Simulation summary

| formula | system | theory | remark | mean internuclear distance r of the bonds taking part in the stretch [Å] |
|---|---|---|---|---|
| amorphous SiO2 surface carrying 4.1 × 10¹⁴ OH/cm² | band of the Si-O stretch of O bonded to Hf and Si (mixed with the antisymmetric Hf-O stretch of O bonded to Hf and Si; the lower in wavenumber of 2 such; one mode per cell) at the reacting site before the step (O)2HfCl2* + H2O → (O)2HfCl(OH)* + HCl (earlier: HfCl4 binds at O-H and loses Cl as HCl, then the grafted group loses Cl as HCl to another O-H), cell area 1.5 nm² | GGA-PBEsol | one small patch, and a learned potential made the glass | 1.614 |